Formula; Symmetry; System; Method; Remark; Result
monoclinic barium hexathiohypodiphosphate (Ba₂P₂S₆); P2₁/c; arsenic-for-sulfur substitution, 4e site (0.31, 0.53, 0.25); r2SCAN+rVV10 with HSE06 band edges; -; "ZPL (e⁻ capture at q = 0) 2.36 eV; lattice relaxation energy for electron capture by the 0 charge state 0.47 eV; mean phonon energy ħω for electron capture at q = 0 37 meV; lower-bound estimate of the Huang–Rhys parameter S for electron trapping in charge state 0 12.8; classical ΔEb for nonradiative electron capture at charge 0 1.93 eV; peak photon energy emitted if electron capture by the 0 charge state is radiative 1.90 eV"
orthorhombic Br4 Li2 Mg1; Cmmm; sodium-for-magnesium substitution; r2SCAN with HSE06 band edges; further charges may be stable; "ZPL (e⁻ capture at q = 0) 4.47 eV; lattice relaxation energy for electron capture by the 0 charge state 1.41 eV; mean phonon energy ħω for electron capture at q = 0 23 meV; lower-bound estimate of the Huang–Rhys parameter S for electron trapping in charge state 0 60.1; classical ΔEb for nonradiative electron capture at charge 0 1.66 eV; peak photon energy emitted if electron capture by the 0 charge state is radiative 3.06 eV"
BaMgF4; Cmc21; Li on Mg's site; r2SCAN with HSE06 band edges; -; "ZPL (e⁻ capture at q = 0) 7.82 eV; lattice relaxation energy for electron capture by the 0 charge state 2.74 eV; mean phonon energy ħω for electron capture at q = 0 50 meV; lower-bound estimate of the Huang–Rhys parameter S for electron trapping in charge state 0 55.1; classical ΔEb for nonradiative electron capture at charge 0 2.35 eV; peak photon energy emitted if electron capture by the 0 charge state is radiative 5.08 eV"
monoclinic As1 Cd1 Ge1 P1; Cc; nickel-for-germanium substitution; r2SCAN with HSE06 band edges; -; "0–0 transition energy for hole capture starting from charge state -2 0.79 eV; reorganisation energy λ for hole capture by a centre of charge -2 0.14 eV; mean phonon energy ħω for hole capture at q = -2 22 meV; Huang–Rhys factor (lower bound) for hole capture in the -2 charge state 6.3; classical barrier for nonradiative hole capture in charge state -2 0.77 eV; peak emission energy Eem for hole capture at charge -2 (if radiative) 0.65 eV"